First-principles data

C12H9ClN4OS (space group P-1)
functional: r²SCAN+rVV10
zz component of the O electric-field-gradient tensor in its principal axis system: -16.6 ×10²¹ V/m²
ηQ(O): 0.11
O quadrupolar coupling magnitude: 10.3 MHz
highest nuclear quadrupole resonance frequency of oxygen: 3.08 MHz
zz component of the S electric-field-gradient tensor in its principal axis system: -21.5 ×10²¹ V/m²
ηQ(S): 0.82